The initial uptake of bis(cyclopentadienyl)dimethylhafnium with no inhibitor on amorphous WO3 with 4.1 OH per nm² (a model of tungsten's native oxide) versus amorphous SiO2 with 4.1 OH per nm² (precursor at 10 Pa) was studied in transition-state theory on r2SCAN+rVV10 (no better than guessing on published processes) (remark: this method missed its lab check on sticking probabilities; first steps on ideal surfaces, not a film's selectivity; one patch of a glass that a learned potential made; the slab has a lower form; this approach missed its lab check on selectivity), where its log10(rate on oxidised W / rate on SiO<sub>2</sub>) at 150 °C equals 0.0, its log10(rate on oxidised W / rate on SiO<sub>2</sub>) at 250 °C equals 0.0 and its log10(rate on oxidised W / rate on SiO<sub>2</sub>) at 350 °C equals 0.2.